Task: estimate the r2SCAN+rVV10 result for NaBiTeSe (No. 160).
Answer: density ρ 6.24 g/cm^3, E_compound − E_competing phases 6 meV/atom and energy of cohesion 2.96 eV/atom

Q: What does r²SCAN give for Mo2N (molybdenum nitride) (No. 63)?
A: The density ρ is 9.50 g/cm^3, the energy of cohesion is 5.70 eV/atom and the total DOS at the Fermi energy is 0.584 per eV per atom.
In experiments on Mo2N (cubic, Fm-3m), the density is 9.46 g/cm³ (298 K).

Q: What does r²SCAN give for Sr2HgGe (strontium mercury germanide) (No. 225)?
A: The density ρ is 6.27 g/cm^3, the E_compound − E_competing phases is 3 meV/atom and the energy of cohesion is 2.63 eV/atom.

Q: What does r²SCAN give for TlCuIn2Te4 (thallium copper indium telluride) (No. 82)?
A: The density ρ is 5.74 g/cm^3, the E_compound − E_competing phases is 150 meV/atom and the energy of cohesion is 2.76 eV/atom.

Task: estimate the r²SCAN result for SrB2O4 (No. 60).
Answer: density ρ 3.35 g/cm^3, E_compound − E_competing phases 7 meV/atom and energy of cohesion 6.56 eV/atom

Task: estimate the r²SCAN result for TiAl2B6 (P6/mmm).
Answer: density ρ 3.63 g/cm^3, E_compound − E_competing phases 52 meV/atom, energy of cohesion 5.81 eV/atom and total DOS at the Fermi energy 0.26 per eV per atom

Task: estimate the r²SCAN result for W3B4 (tungsten boride) (No. 71).
Answer: density ρ 14.64 g/cm^3, E_compound − E_competing phases 127 meV/atom, energy of cohesion 7.20 eV/atom and total DOS at the Fermi energy 0.36 per eV per atom

Q: What does r²SCAN give for Cu13Al2SnS16 (copper aluminum tin sulfide) (No. 25)?
A: The density ρ is 4.35 g/cm^3, the E_compound − E_competing phases is 4 meV/atom, the energy of cohesion is 3.88 eV/atom and the total DOS at the Fermi energy is 0.63 per eV per atom.

Q: What does r²SCAN give for TlSe-type InGaSe2 (No. 140) (non-spin-polarized)?
A: The density ρ is 5.51 g/cm^3, the energy of cohesion is 3.21 eV/atom and the total DOS at the Fermi energy is 0.072 per eV per atom.

Q: What does r2SCAN+U give for Mn3Fe5O12 (manganese iron oxide) (No. 148)?
A: The density ρ is 5.01 g/cm^3 and the E_compound − E_competing phases is 20 meV/atom.

Task: estimate the r²SCAN result for intermetallic Ra8Hg4Sn3Bi (No. 123).
Answer: density ρ 8.01 g/cm^3, E_compound − E_competing phases 80 meV/atom, energy of cohesion 2.22 eV/atom and total DOS at the Fermi energy 0.53 per eV per atom

Q: What does r²SCAN give for NdRhSe3 (neodymium rhodium selenide) (No. 11)?
A: The density ρ is 7.12 g/cm^3 and the E_compound − E_competing phases is 117 meV/atom.